| Formula | Case | Functional | Remark | Result |
|---|---|---|---|---|
| gas-phase reaction Ni(CO)3(N2) → Ni(CO)2(N2) + CO | - | CCSD(T)//PBE0-D3(BJ) | - | bond dissociation enthalpy at 298 K 119.2 kJ mol⁻¹ |
| the gas-phase reaction AlMe3(NHMe2) → AlMe3 + HNMe2 | - | ωB97M-V//PBE0-D3(BJ) | this method missed its lab check | bond dissociation enthalpy at 298 K 115.8 kJ mol⁻¹; ΔG_r at 298 K and 1 bar 64 kJ mol⁻¹; ΔG_r at 500 K and 1 bar 30 kJ mol⁻¹; ΔG_r at 700 K and 1 bar -2 kJ mol⁻¹ |
| gas-phase reaction ZrCp(OtBu)3 → ZrCp(OtBu)2 + OtBu | - | ωB97M-V//PBE0-D3(BJ) | not checked against measurements | bond dissociation enthalpy at 298 K 454.7 kJ mol⁻¹; ΔG_r at 298 K and 1 bar 396 kJ mol⁻¹; ΔG_r at 500 K and 1 bar 354 kJ mol⁻¹; ΔG_r at 700 K and 1 bar 311 kJ mol⁻¹ |
| gas-phase reaction GeCl3(NMe2) → GeCl2(NMe2) + Cl | - | r²SCAN-D4//PBE0-D3(BJ) | - | bond dissociation enthalpy at 298 K 350.2 kJ mol⁻¹ |
| gas-phase reaction ZnMe(acac) → ZnMe + acac | acac: acetylacetonato | PBE0-D3(BJ) | not checked against measurements | bond dissociation enthalpy at 298 K 396.5 kJ mol⁻¹; reaction entropy change at 298 K, 1 bar 176 J/(mol K) |
| the gas-phase reaction Hf(GeH3)(NMe2)3 → Hf(NMe2)3 + GeH3 | - | PBE0-D3(BJ) | not checked against measurements | bond dissociation enthalpy at 298 K 294.9 kJ mol⁻¹; reaction entropy change at 298 K, 1 bar 166 J/(mol K) |
| gas-phase reaction In(dmp) → In + dmp | dmp: 3-dimethylaminopropyl | ωB97M(2)//PBE0-D3(BJ) | not checked against measurements; spin-orbit coupling is treated only roughly | bond dissociation enthalpy at 298 K 246.7 kJ mol⁻¹ |
| gas-phase reaction Zr(OiPr)4 → Zr(OiPr)3 + OiPr | - | PBE0-D3(BJ) | not checked against measurements | bond dissociation enthalpy at 298 K 462.1 kJ mol⁻¹; reaction entropy change at 298 K, 1 bar 197 J/(mol K) |
| gas-phase reaction TeMe(SiH3) → TeMe + SiH3 | - | r²SCAN-D4//PBE0-D3(BJ) | spin-orbit coupling is treated only roughly | bond dissociation enthalpy at 298 K 241.7 kJ mol⁻¹ |
| the gas-phase reaction BCl3 → BCl2 + Cl | - | r²SCAN-D4//PBE0-D3(BJ) | not checked against measurements | bond dissociation enthalpy at 298 K 481.4 kJ mol⁻¹ |
| gas-phase reaction Ga(OH)2 → Ga(OH) + OH | - | r²SCAN-D4//PBE0-D3(BJ) | not checked against measurements | bond dissociation enthalpy at 298 K 225.7 kJ mol⁻¹ |
| gas-phase reaction Y(mmp)3 → Y(mmp)2 + mmp | mmp: 1-methoxy-2-methyl-2-propoxo | r²SCAN-D4//PBE0-D3(BJ) | not checked against measurements; the functionals disagree widely | bond dissociation enthalpy at 298 K 510.4 kJ mol⁻¹ |
| gas-phase reaction LaCp2(iPr) → LaCp2 + iPr | - | r²SCAN-D4//PBE0-D3(BJ) | not checked against measurements | bond dissociation enthalpy at 298 K 214.6 kJ mol⁻¹ |
| gas-phase reaction WCl3(OH)3 → WCl2(OH)3 + Cl | - | PBE0-D3(BJ) | - | bond dissociation enthalpy at 298 K 243.5 kJ mol⁻¹; reaction entropy change at 298 K, 1 bar 144 J/(mol K) |
| gas-phase reaction Ti(OMe)4(NMe3) → Ti(OMe)4 + NMe3 | - | ωB97M(2)//PBE0-D3(BJ) | not checked against measurements | bond dissociation enthalpy at 298 K 66.6 kJ mol⁻¹ |
| gas-phase reaction Ni(allyl)(hfac) → Ni(hfac) + allyl | hfac: hexafluoroacetylacetonato | ωB97M-V//PBE0-D3(BJ) in PySCF | not checked against measurements; unsure, as CCSD(T) disagrees | bond dissociation enthalpy at 298 K 224.6 kJ mol⁻¹ |
| gas-phase reaction CH2Br2 → CH2Br + Br | - | ωB97M-V//PBE0-D3(BJ) | - | bond dissociation enthalpy at 298 K 264.1 kJ mol⁻¹; ΔG_r at 298 K and 1 bar 222 kJ mol⁻¹; ΔG_r at 500 K and 1 bar 192 kJ mol⁻¹; ΔG_r at 700 K and 1 bar 163 kJ mol⁻¹ |
| gas-phase reaction Rh(Me-amd)(cod) → Rh(Me-amd) + cod | Me-amd: N,N'-dimethylacetamidinato, cod: 1,5-cyclooctadiene | ωB97M-V//PBE0-D3(BJ) | not checked against measurements; unsure, as CCSD(T) disagrees; a ground state's spin is unsure | bond dissociation enthalpy at 298 K 346.7 kJ mol⁻¹; ΔG_r at 298 K and 1 bar 282 kJ mol⁻¹; ΔG_r at 500 K and 1 bar 237 kJ mol⁻¹; ΔG_r at 700 K and 1 bar 193 kJ mol⁻¹ |
| gas-phase reaction GeMe3(NCO) → GeMe3 + NCO | - | PBE0-D3(BJ) | not checked against measurements | bond dissociation enthalpy at 298 K 434.9 kJ mol⁻¹; reaction entropy change at 298 K, 1 bar 153 J/(mol K) |
| gas-phase reaction BH2I → BHI + H | - | ωB97M-V//PBE0-D3(BJ) | not checked against measurements | bond dissociation enthalpy at 298 K 439.0 kJ mol⁻¹; ΔG_r at 298 K and 1 bar 403 kJ mol⁻¹; ΔG_r at 500 K and 1 bar 378 kJ mol⁻¹; ΔG_r at 700 K and 1 bar 352 kJ mol⁻¹ |
| gas-phase reaction SnF2 → SnF + F | - | PBE0-D3(BJ) | spin-orbit coupling is treated only roughly | bond dissociation enthalpy at 298 K 494.5 kJ mol⁻¹; reaction entropy change at 298 K, 1 bar 118 J/(mol K) |
| gas-phase reaction Zn(acac)2(OMe2) → Zn(acac)2 + Me2O | acac: acetylacetonato | r²SCAN-D4//PBE0-D3(BJ) | not checked against measurements; a ligand is only loosely held | bond dissociation enthalpy at 298 K 24.2 kJ mol⁻¹ |
| gas-phase reaction Cu(OiPr) → Cu + OiPr | - | r²SCAN-D4//PBE0-D3(BJ) | not checked against measurements | bond dissociation enthalpy at 298 K 260.4 kJ mol⁻¹ |
| the gas-phase reaction Ca(MeCp)2 → Ca(MeCp) + MeCp | - | ωB97M(2)//PBE0-D3(BJ) | not checked against measurements | bond dissociation enthalpy at 298 K 373.1 kJ mol⁻¹ |
| gas-phase reaction ReCl4 → ReCl3 + Cl | - | r²SCAN-D4//PBE0-D3(BJ) | a ground state's spin is unsure | bond dissociation enthalpy at 298 K 331.6 kJ mol⁻¹ |
| gas-phase reaction SiMe3(StBu) → SiMe3 + StBu | - | CCSD(T)//PBE0-D3(BJ) | not checked against measurements | bond dissociation enthalpy at 298 K 372.0 kJ mol⁻¹ |
| gas-phase reaction Fe(CO)4(NMe3) → Fe(CO)3(NMe3) + CO | - | r²SCAN-D4//PBE0-D3(BJ) | this method missed its lab check; a ground state's spin is unsure | bond dissociation enthalpy at 298 K 145.3 kJ mol⁻¹ |
| the gas-phase reaction BiCl2(OtBu) → BiCl2 + OtBu | - | ωB97M-V//PBE0-D3(BJ) | not checked against measurements | bond dissociation enthalpy at 298 K 249.9 kJ mol⁻¹; ΔG_r at 298 K and 1 bar 196 kJ mol⁻¹; ΔG_r at 500 K and 1 bar 156 kJ mol⁻¹; ΔG_r at 700 K and 1 bar 118 kJ mol⁻¹ |
| gas-phase reaction HfCp(NMe2)3 → Hf(NMe2)3 + Cp | - | ωB97M-V//PBE0-D3(BJ) | not checked against measurements | bond dissociation enthalpy at 298 K 430.2 kJ mol⁻¹; ΔG_r at 298 K and 1 bar 368 kJ mol⁻¹; ΔG_r at 500 K and 1 bar 326 kJ mol⁻¹; ΔG_r at 700 K and 1 bar 284 kJ mol⁻¹ |
| the gas-phase reaction LiCl → Li + Cl | - | r²SCAN-D4//PBE0-D3(BJ) | not checked against measurements | bond dissociation enthalpy at 298 K 461.1 kJ mol⁻¹ |
| gas-phase reaction Ba(guan)2 → Ba(guan) + guan | guan: N,N'-diisopropyl-2-dimethylamidoguanidinato | ωB97M(2)//PBE0-D3(BJ) | not checked against measurements | bond dissociation enthalpy at 298 K 378.8 kJ mol⁻¹ |
| gas-phase reaction GeH → Ge + H | - | PBE0-D3(BJ) | - | bond dissociation enthalpy at 298 K 263.4 kJ mol⁻¹; reaction entropy change at 298 K, 1 bar 77 J/(mol K) |